## Zr6CuTe2 (P-62m), (10-10) surface, 19.7 Å film
DFT (r2SCAN) results
WF: 3.59 eV

## Ba₂CaRuO₆ (Fm3̄m), (110) facet, 8.8-Å-thick slab
hybrid DFT (HSE06) results
remark: not the ground state; doubtful: the run may have ended in a false, metastable or unconverged electronic or spin state
WF: 4.90 eV

## LiLaGe₂ (Pnma), (001) facet, 21.5-Å-thick slab
r2SCAN+SOC results
WF: 3.40 eV

## Ta6Zn7 (R-3m), (10-11) surface, 12.8 Å film
DFT (PBEsol) results
WF: 4.14 eV

## Ti₃InN (C2/m), (010) facet, 4.1-Å-thick slab
DFT (PBEsol) results
WF: 3.74 eV

## Mg4In4Sn (I4/mmm), (001) surface, 4.4 Å film
hybrid DFT (HSE06) results
remark: doubtful
WF: 3.71 eV

## NiCu₂Sn₄ (C2/m), (010) facet, 10.3-Å-thick slab
HSE12 results
WF: 4.46 eV

## Ni₂SnSb (P6̄m2), (112̄0) facet, 9.8-Å-thick slab
DFT (PBEsol) results
WF: 4.68 eV

## Ti6CuTe2, (10-10) film, about 12 Å thick (on the ordered crystal's own axes), with V for the outermost Ti
DFT (r2SCAN) results
remark: doubtful
WF: 3.62 eV

## NiAgCu₂ (R3m), (112̄0) facet, 3.9-Å-thick slab
DFT (PBEsol) results
WF: 4.52 eV

## Y₃Sc₇, (100)-oriented film, film thickness ~8 Å, {110}-oriented with respect to the parent cubic axes, Hf in place of the outermost Sc
WC results
WF: 3.14 eV

## SrPtAs (P6̄m2), (112̄0) facet, 10.6-Å-thick slab
r2SCAN+SOC results
WF: 3.70 eV

## Ti₃Ru (Fm3̄m), (110) facet, 4.4-Å-thick slab
DFT (PBEsol) results
WF: 4.17 eV

## PtAg (Pmmn), (010) surface, 7.1 Å film
DFT (PBEsol) results
WF: 5.22 eV

## Ba₃Al₄ (Immm), (100) facet, 11.4-Å-thick slab
DFT (LDA) results
WF: 2.17 eV

## HfNbSn2S8 (Pm), sheet, 1 layer
r2SCAN+SOC results
WF: 5.76 eV

## HfNb₂N (P4/nmm), (100) facet, 9.7-Å-thick slab
r2SCAN+SOC results
WF: 3.52 eV

## CaIr2B2 (Fddd), (010) surface, 6.9 Å film
vdW-DF-cx results
WF: 4.14 eV

## SiP2, Se substituting for P (site 2 of 4) in a sheet, 1 in 32
r2SCAN+D3(BJ) results
remark: doubtful
WF: 4.24 eV

## RhPt₃Pd₃ (R3̄), (0001) facet, 9.0-Å-thick slab
r2SCAN+SOC results
WF: 5.38 eV

## BaPtNiAl₅ (Imm2), (100) facet, 10.3-Å-thick slab
hybrid DFT (HSE06) results
WF: 3.73 eV

## Li₂CdSb (Fm3̄m), (110) facet, 4.7-Å-thick slab
DFT (PBEsol) results
WF: 3.58 eV

## CrAl₄, (101)-oriented film, t_film ≈ 12 Å, surface ∥ parent {215}_tet, Au replacing the outermost Al
DFT (r2SCAN) results
remark: doubtful
WF: 4.55 eV

## VW₃N₄ (Imm2), (100) facet, 7.1-Å-thick slab
DFT (r2SCAN) results
WF: 4.60 eV

## AuSn (Pnma), (001) surface, 11.1 Å film
hybrid DFT (HSE06) results
WF: 4.18 eV

## Sc3Au2Cu (P4/mmm), (101) surface, 12.6 Å film
DFT (r2SCAN) results
WF: 3.43 eV

## ScPdCu (Cmcm), (100) facet, 8.5-Å-thick slab
DFT (r2SCAN) results
WF: 4.13 eV

## IrNiGe₂ (Pmc2₁), (110) facet, 9.1-Å-thick slab
optB86b-vdW results
WF: 4.69 eV

## LaCoPdP2 (P4/nmm), (110) surface, 8.2 Å film
r2SCAN+rVV10 results
WF: 4.02 eV

## Y₂PdGa (P4/mmm), (110) facet, 4.9-Å-thick slab
N12 results
WF: 3.06 eV

## TiCuGeSi (P4/nmm), (100) facet, 5.4-Å-thick slab
hybrid DFT (HSE06) results
WF: 4.43 eV

## Pd₂Al (I4/mmm), (001) facet, 14.8-Å-thick slab
r2SCAN+rVV10 results
WF: 4.80 eV